We ran r2SCAN+D3(BJ) on ReMo3S4Se2Te2 in P3m1 and found that its min. optical phonon freq. at Γ (imag. as negative) is 17.16 cm-1.

We ran SG4 on LaBiGa2O6 in R3 and found that its min. optical phonon freq. at Γ (imag. as negative) is 88.07 cm-1.

We ran GGA-PBEsol on CuZn2GaS4 in I-4, tetragonal and found that its min. optical phonon freq. at Γ (imag. as negative) is 86.96 cm-1.

When HgZnSeTe in I212121, orthorhombic (pressurized to 8 GPa) is calculated with PBE0-1/3, the min. optical phonon freq. at Γ (imag. as negative) is 11.71 cm-1.

We ran r²SCAN on Al3As2Sb in I-4m2, tetragonal ((110)-plane biaxial strain: +2.25%) and found that its min. optical phonon freq. at Γ (imag. as negative) is 77.90 cm-1, its Tr(κ_L)/3 at 300 K is 45.10 W/mK, its in-plane (⊥ c) lattice thermal conductivity at 300 K is 51.49 W/mK and its Tr(κ_L)/3 at 300 K with zero isotopic mass variance is 46.15 W/mK.

When BaCuIn in P-6m2, hexagonal is calculated with r²SCAN, the min. optical phonon freq. at Γ (imag. as negative) is 87.20 cm-1.

When LaPO4 in I41/a (on the lattice of LaAsO4) is calculated with GGA-PBEsol, the min. optical phonon freq. at Γ (imag. as negative) is 88.63 cm-1, the direction-averaged optical dielectric constant is 3.816, the n_avg (long-wavelength limit, mean over directions) is 1.953 and the optical birefringence (extraordinary minus ordinary) is 0.002. In the lab, unstrained LaPO4 (monazite, P21/c) shows a refractive index of 1.785 (at 589 nm, least principal value).

When LaMg2Cu2 in I4/mmm, tetragonal is calculated with optB88-vdW, the min. optical phonon freq. at Γ (imag. as negative) is 112.3 cm-1.

When In4N2PSb in P3m1, trigonal ((0001)-plane biaxial strain: -3%) is calculated with GGA-PBEsol, the min. optical phonon freq. at Γ (imag. as negative) is 11.29 cm-1.

We ran CHGNet 0.3.0 (machine-learned potential) on NaOsO3 in R-3c, rhombohedral and found that its min. optical phonon freq. at Γ (imag. as negative) is 50.53 cm-1.

We ran GGA-PBEsol on BTaO4 in I41/amd, tetragonal and found that its min. optical phonon freq. at Γ (imag. as negative) is 151.7 cm-1, its Tr(κ_L)/3 at 300 K is 47.58 W/mK, its in-plane (⊥ c) lattice thermal conductivity at 300 K is 44.38 W/mK and its Tr(κ_L)/3 at 300 K with zero isotopic mass variance is 47.72 W/mK.

We ran GGA-PBEsol on Ba2AgAu4Bi3 in P-4m2, tetragonal and found that its min. optical phonon freq. at Γ (imag. as negative) is -33.99 cm-1.